compound & space group & method & shear modulus [GPa] & Young's modulus [GPa] \\
\hline
hexagonal Ti9Be8Si4Te3 & P-62m & r²SCAN & 82 & 202 \\